DFT results

Fe5GaSn2 in Cmmm / SevenNet-l3i5 (machine-learned potential) (remark: doubtful: it relaxed to a cell whose proportions differ from the given one's by over 8%) / volume per atom: 14.3 Å³/atom
SnS2(110) slab in I-42d, tetragonal, 8.1 Å thin film / HSE06 / calculated E_gap: 2.79 eV [experiment: bulk SnS2 (berndtite, P-3m1): band gap = 2.1 eV]
BaPd6Sb4 in P-6m2, hexagonal, neutral Sb-on-Pd antisite defect (6-fold site), 33 atoms/cell / r2SCAN / maximum atomic displacement in the host lattice: 0.490 Å
ZrNiGe in Pnma, orthorhombic / LDA (remark: doubtful: it includes the strain energy of another functional's geometry) / formation energy: -0.86 eV per atom
orthorhombic BaSi2, Na substitutional on Si (site 2 of 3), substitution level 1/16 / optB88-vdW / net magnetic moment of the simulation cell (spin only): 0.992 μ_B / highest spin magnetic moment among all atomic sites: 0.308 μ_B
LaAuAs in P3m1, trigonal, neutral As-on-Au antisite defect, 27-atom supercell, referenced to the pure elements / r²SCAN+SOC (remark: doubtful: it includes the strain energy of another functional's geometry) / formation enthalpy: 0.31 eV
In2Ga3Al3N8 in Cm, monoclinic, neutral Al-on-Ga antisite defect (site 2 of 3), 32 atoms/cell / PBEsol / calculated largest energy gap near the Fermi level: 1.443 eV / calculated energy separation between the highest filled and lowest empty states: 1.443 eV
CoNi2Sn4(110) slab in C2/m, monoclinic, 3.8 Å thin film / r2SCAN / γ_surf: 1.02 J/m²
PbFe2HfO6(010) slab in Pmn21, orthorhombic, 11.1 Å thin film / r2SCAN (remark: not the ground state) / net magnetization: 1.00 μB/atom
LaAuZn2Ge in I4mm, tetragonal, Ni substitutional on Au, substitution level 1/5 / r2SCAN / ΔE_sub: 0.62 eV
BeCd3Te2Se2 in Cmm2, orthorhombic / LAK / volume per atom: 29.9 Å³/atom
In2PSb(110) slab in Amm2, orthorhombic, 9.1 Å thin film / PBEsol / work function Φ: 4.48 eV
HfPd2Cu, film with its surfaces parallel to the (100) planes, approximately 8 Å in thickness, {110}-oriented in the parent tetragonal frame, lithium in place of the outermost copper / HSE06 / density of states N(E) averaged over approximately EF ± 0.2 eV: 0.635 states/eV per atom
Mg2C in Fm-3m, cubic / WC / directional harmonic mean hole mass ⟨1/mh*⟩⁻¹: 0.339 m_e / VRH shear modulus G: 82.73 GPa / E_VRH: 192.2 GPa / elastic stiffness c11: 284.3 GPa / elastic stiffness c12: -0.30 GPa / elastic stiffness c44: 56.62 GPa
In4ClI3 in Cmmm, Cd substituting for In (next to 1 Cl and 5 I), 1 in 16 / DD-r²SCANH / net magnetic moment of the simulation cell (spin only): 1 μ_B / highest spin magnetic moment among all atomic sites: 0.357 μ_B
Pb2GeBr6 in P-31m, trigonal, isolated sheet, 2-layer slab / HSE06 / calculated direct band gap: 3.241 eV / directional harmonic mean hole mass ⟨1/mh*⟩⁻¹: 2.610 m_e